Computed values

Cs2Rh2NiS4 (#67) (-0.8% biaxial strain in the (001) plane) was studied in HSE06, where its largest Cs–ligand distance in the first coordination shell equals 4.130 angstrom.
Within r2SCAN, ordered Cs0.5Rb0.25K0.25CdSb (#12) (at 2 GPa) is found to have a largest Cs–ligand distance in the first coordination shell of 4.004 angstrom and a dilatation ΔV/V of -8.173 %.
Cs3NbO4 (#44) (+0.75% biaxial strain in the (001) plane) was studied in HSE06, where its largest Cs–ligand distance in the first coordination shell equals 3.154 angstrom and its lattice strain perpendicular to the (001) planes equals -0.418 %.
Cs4Ag2PAs (Amm2) was studied in HSE06, where its largest Cs–ligand distance in the first coordination shell equals 4.451 angstrom.
Within r2SCAN, ordered CsAl0.5Ga0.5C2O6 (#2) (+1% uniaxial strain along [100]) is found to have a largest Cs–ligand distance in the first coordination shell of 3.086 angstrom and an average lateral strain of -0.289 %.
CsAlTe2 (Immm) was studied in HSE06, where its largest Cs–ligand distance in the first coordination shell equals 4.080 angstrom.
Within HSE06, ordered Cs0.75Na0.25Te (#71) (-1.6% uniaxial strain along [001]) is found to have a largest Cs–ligand distance in the first coordination shell of 4.437 angstrom and an average lateral strain of 0.530 %.